r2SCAN+rVV10 on r2SCAN geometries run on Ir [Fm-3m], cleavage through a sheet of Zr on Ir sites in the (111) plane, 3.91 Zr per nm² or 1 per 4 primitive cells of the plane, neutral cell, cut between atomic planes 2.22 Å apart (remark: not checked against measurements) finished: relaxed work of separation W_sep (both surfaces combined) = 5.63 J/m2
RPBE on rescaled r2SCAN geometries run on TaN [P-6m2, no. 187], decohesion between adjacent (10-10) planes, WC-type structure, cut between atomic planes 1.70 Å apart, with N outermost on one side and Ta on the other (remark: not checked against measurements; the clean faces are a reconstruction, which may need heat to form) finished: Griffith work of fracture after relaxation in a 1×1 in-plane cell (both fracture surfaces together) = 2.94 J/m2
r2SCAN+rVV10 on r2SCAN geometries run on PbTe [Fm-3m, no. 225], decohesion between adjacent (111) planes, with a stepped cut in a cell of 4.62 × 8.00 Å (remark: not checked against measurements; may depend on the slab's thickness) finished: Griffith work of fracture after relaxation (both fracture surfaces together, lowest-energy structure identified by r2SCAN) = 0.936 J/m2
r²SCAN run on IrSi [Pnma], cleavage on the (101) plane, MnP-type structure, axes b < a < c, cut between atomic planes 0.98 Å apart, with Si outermost on both sides (remark: not checked against measurements) finished: Griffith work of fracture after relaxation in a 1×1 in-plane cell (both fracture surfaces together) = 4.00 J/m2, rigid decohesion energy (sum over both surfaces, no relaxation) = 4.76 J/m2, theoretical cohesive strength for rigid-block separation = 36.6 GPa, crack opening at the maximum of the traction–separation curve = 0.51 Å, rigid separation energy per cut bond = 0.67 eV
r2SCAN+rVV10 on r2SCAN geometries run on InAs [F-43m, no. 216], decohesion between adjacent (100) planes, with a stepped cut in a cell of 6.11 × 6.11 Å (remark: not checked against measurements; the clean faces are a reconstruction, which may need heat to form; may depend on the slab's thickness) finished: Griffith work of fracture after relaxation (both fracture surfaces together, lowest-energy structure identified by r2SCAN) = 1.712 J/m2
r2SCAN+rVV10 on r2SCAN geometries run on Cu [Fm-3m, no. 225], (100) cleavage with Ga replacing Cu atoms at the fracture plane, 3.92 Ga per nm² or 1 per 4 primitive cells of the plane, neutral cell, cut between atomic planes 1.79 Å apart (remark: not checked against measurements) finished: relaxed work of separation W_sep (both surfaces combined) = 3.77 J/m2
PBEsol on rescaled r2SCAN geometries run on Mo [Im-3m], cleavage through a sheet of Sc on Mo sites in the (100) plane, 2.52 Sc per nm² or 1 per 4 primitive cells of the plane, neutral cell, cut between atomic planes 1.58 Å apart (remark: not checked against measurements; may be of another magnetic state) finished: relaxed work of separation W_sep (both surfaces combined) = 6.41 J/m2
r2SCAN+rVV10 on r2SCAN geometries run on AlSb [F-43m, no. 216], decohesion between adjacent (110) planes, cut between atomic planes 2.18 Å apart, with Al and Sb outermost on both sides (remark: not checked against measurements) finished: Griffith work of fracture after relaxation in a 1×1 in-plane cell (both fracture surfaces together) = 1.523 J/m2, rigid decohesion energy (sum over both surfaces, no relaxation) = 2.36 J/m2, σ_max of the rigid traction–separation curve (estimated at the r²SCAN peak position) = 13.4 GPa
r2SCAN+rVV10 on r2SCAN geometries run on TiAl [P4/mmm, no. 123], decohesion between adjacent (101) planes, L10 structure, cut between atomic planes 1.42 Å apart, with Ti and Al outermost on both sides (remark: not checked against measurements; r2SCAN probably overstates the clean faces' magnetism) finished: Griffith work of fracture after relaxation in a 1×1 in-plane cell (both fracture surfaces together) = 4.58 J/m2, rigid decohesion energy (sum over both surfaces, no relaxation) = 4.66 J/m2, σ_max of the rigid traction–separation curve (estimated at the r²SCAN peak position) = 25.6 GPa
r²SCAN run on Rh [Fm-3m], cleavage through a sheet of Co on Rh sites in the (111) plane, 4.0 Co per nm² or 1 per 4 primitive cells of the plane, neutral cell, cut between atomic planes 2.19 Å apart (remark: not checked against measurements; r2SCAN probably overstates the clean faces' magnetism) finished: relaxed work of separation W_sep (both surfaces combined) = 4.49 J/m2
r²SCAN run on PdSi [Pnma, no. 62], decohesion between adjacent (101) planes, MnP-type structure, axes b < a < c, cut between atomic planes 0.85 Å apart, with Si outermost on both sides (remark: not checked against measurements) finished: Griffith work of fracture after relaxation in a 1×1 in-plane cell (both fracture surfaces together) = 2.68 J/m2, rigid decohesion energy (sum over both surfaces, no relaxation) = 3.25 J/m2, theoretical cohesive strength for rigid-block separation = 24.9 GPa, crack opening at the maximum of the traction–separation curve = 0.6 Å, rigid separation energy per cut bond = 0.48 eV
PBEsol on rescaled r2SCAN geometries run on Pt2Si [I4/mmm, no. 139], decohesion between adjacent (110) planes, with a stepped cut in a cell of 5.58 × 5.96 Å (remark: not checked against measurements) finished: Griffith work of fracture after relaxation (both fracture surfaces together, lowest-energy structure identified by r2SCAN) = 3.73 J/m2